HZO (HfZrO₄) [#7], carbon-tungsten pair (C_O–W_Hf), polar orthorhombic phase, Hf and Zr in alternate (001) planes, charge +1, spin 1/2, on the O site with 2 Hf and 1 Zr at a mean 2.11 Å, about C1 symmetry, nucleus: O with 2 Hf at 2.03 to 2.17 Å and 1 Zr at 2.15 Å, 2.7 Å from the atom with the most spin by HSE06 (remark: this charge is never the stable one) => Fermi contact hyperfine coupling a_iso of ¹⁷O -9.45 MHz, anisotropic ¹⁷O hyperfine coupling constant b (A∥ = a + 2b) -3.88 MHz, ¹⁷O quadrupolar coupling constant C_Q 1.81 MHz, electric field gradient asymmetry parameter 0.36, Voronoi spin population of the atom 0.023 electrons, local s-channel spin population (PAW-sphere projection) 0.001 electrons
bixbyite indium oxide [#206], hafnium-zinc pair (Hf_In–Zn_In), charge +1, spin 1/2, on the In site with 6 O at a mean 2.19 Å and the In site with 6 O at a mean 2.19 Å, about C1 symmetry, nucleus: Hf with 6 O at 2.04 to 2.20 Å, part of the defect, 5.07 Å from the atom with the most spin by HSE06 (remark: a lower, rearranged state exists) => Voronoi spin population of the atom 0.000 electrons
Ru(C₆H₆) adsorbed on the Al-terminated RuAl(100) surface precovered with 9.3 Al atoms/nm², 1.07 nm² cell by rev-vdW-DF2 (remark: this method missed its lab check on clean surfaces) => formation energy w.r.t. Ru(s) + CH₄(g) + H₂(g) 4.73 eV, change in E_ads with respect to the pristine surface (positive = less strongly bound) -0.87 eV
the gas-phase ligand exchange TiH2I2 + AlH3 → TiH3I + AlH2I by collision-limit rate theory on r²SCAN-D4//ωB97X-D3(BJ) (remark: not checked against measurements; no saddle was found, and the real rate may be far lower; the pair may be trapped as a complex) => upper limit to log₁₀ k at 100 °C (high-pressure limit, k in cm³ molecule⁻¹ s⁻¹) -16.3, upper limit to log₁₀ k at 200 °C (high-pressure limit, k in cm³ molecule⁻¹ s⁻¹) -14.6, upper limit to log₁₀ k at 300 °C (high-pressure limit, k in cm³ molecule⁻¹ s⁻¹) -13.5, upper limit to log₁₀ k at 400 °C (high-pressure limit, k in cm³ molecule⁻¹ s⁻¹) -12.8
indium gallium oxide (amorphous, 3 In per 1 Ga), O atom (neighbours Ga at 1.83 Å (which has 3 O), In at 2.13 Å (5 O), In at 2.13 Å (6 O); 2.98 Å from the defect) at an O vacancy with one H 3.9 Å away (charge 0; as H on metal; the missing O was bonded to 1 In and 2 Ga; the metals nearest to the vacant site are Ga at 1.4 Å, In at 2.2 Å, In at 2.5 Å, In at 2.6 Å and In at 3.6 Å) by LAK on r²SCAN geometries (remark: a learned potential made the glass; this form is never the stable one in HSE06) => l = 0 component of the spin population in the atom's PAW augmentation sphere 0.005 electrons, p-projected spin density integrated over the atomic PAW sphere 0.058 electrons
the reaction Ti(N(CH3)2)2* → Ti(CH3NCH2)(N(CH3)2)* + H* on Si/Ti-terminated Ti5Si3(0001) by harmonic transition-state theory on RPBE//rev-vdW-DF2 (remark: the program warned about an electronic state) => 200 °C forward rate constant, log10(k/s⁻¹) 12.9, 300 °C forward rate constant, log10(k/s⁻¹) 12.9, 400 °C forward rate constant, log10(k/s⁻¹) 12.9, log₁₀(k_−1/s⁻¹), reverse step, per site with θ = 1 for each reacting adsorbate, T = 300 °C -1.0
cubic diamond (carbon), nitrogen interstitial (Nᵢ), net spin 1 μB at charge 0 and 0 μB at charge -1 by DD-r²SCAN (remark: such values missed their lab check) => vertical emission energy for recombination of a conduction band electron with the defect in charge state 0 1.25 eV, vertical excitation energy from the defect level to the CBM, initial charge state -1 1.38 eV, vertical photoluminescence energy for hole capture at charge -1 4.21 eV, vertical hole photoionization energy of the defect in charge state 0 4.33 eV
antiparallel BL PtS₂ in the AbC AcB → AbC BaC sliding transition, at -2% biaxial strain, sites lettered from the bottom, anions in capitals by optB86b-vdW (remark: not checked against measurements) => peak shear stress between the layers 529 MPa
bare Si(100), with buckled dimers (p(2×2)), reaction MoO2Cl* → MoO2* + Cl* (further dissociation; following MoO2Cl2 → MoO2Cl* + Cl*; the grafted Mo is bonded to one Si of the surface), 1.18 nm² cell by rev-vdW-DF2//r²SCAN+rVV10 (remark: not checked against measurements; its electronic state is in doubt) => reaction energy into the product at the optimal site identified 0.35 eV
monoclinic-phase (001) HfO₂ on top of a-SiO₂, Y on Hf's site (charge -1; 0.9 Å into the monoclinic HfO2 from the interface; nearest its centre are Y at 0.0 Å, O at 2.1 Å and O at 2.2 Å) in a stack by PBEsol on HSE06 geometries (remark: atoms' shifts narrowly missed their lab check; one small model of the interface) => defect-induced initial-state O 1s core-level shift for one atom 2.1 Å from the defect center -0.87 eV, initial-state contribution to the defect-induced O 1s binding-energy shift ΔE_B of an individual atom 2.2 Å from the defect center (algebraically lower of 2 distinct shifts at that distance) -0.65 eV, defect-induced ΔE_B(O 1s) (initial state, one atom 2.2 Å from the defect center, higher of 2 distinct values there) -0.37 eV, defect-induced initial-state O 1s core-level shift for one atom 2.3 Å from the defect center -0.58 eV, defect-induced initial-state O 1s core-level shift for one atom 2.5 Å from the defect center -0.45 eV, defect-induced initial-state O 1s core-level shift for one atom 2.9 Å from the defect center -0.57 eV
niobium carbide (NbC) [#225], in tension along [100], other stresses relaxed by PBEsol (remark: not checked against measurements; in r2SCAN an instability sets in before the peak) => critical engineering strain ε_c at peak tensile stress 15 %
monoclinic zirconia, substitutional beryllium on the zirconium site (Be_Zr), charge 0 by r2SCAN (remark: such values missed their lab check, which had only other elements; metastable, as the same atoms form a lower defect) => ΔE_B(Zr 3d) w.r.t. perfect bulk (initial-state approx., 1 atom, 3.1 Å from defect center) -0.06 eV, ΔE_B(Zr 3d) w.r.t. perfect bulk (initial-state approx., 1 atom, 3.2 Å from defect center) 0.24 eV, initial-state chemical shift of the Zr 3d binding energy with respect to the defect-free host, averaged over 2 atoms located 3.6 Å from the center of the defect -0.01 eV, ΔE_B(Zr 3d) w.r.t. perfect bulk (initial-state approx., 1 atom, 3.7 Å from defect center) -0.07 eV